Simulation summary

gaseous SbH(NEtMe)2, name: bis(ethylmethylamido)hydridoantimony; ωB97M-V//ωB97X-D3(BJ) (remark: the ion is at best metastable); Sb 5p share of the extra electron's orbital in the relaxed anion 64 %; N 2p share of the extra electron's orbital in the relaxed anion 25 %; H 1s share of the extra electron's orbital in the relaxed anion 5 %; root-mean-square radius of the extra electron's orbital in the relaxed anion 2.3 Å